First-principles data

compound  case  method  remark  mean E_seg per solute atom (vs. most stable site in bulk MoSi2, negative = bound) [eV]
N at the asymmetric 60° grain boundary (-9 3 4)/(-5 -1 20) in C11b MoSi2  lowest-energy configuration from the search, coverage 3.32 nm⁻²  RPBE  not checked against measurements; the solute changed the boundary's structure  -3.00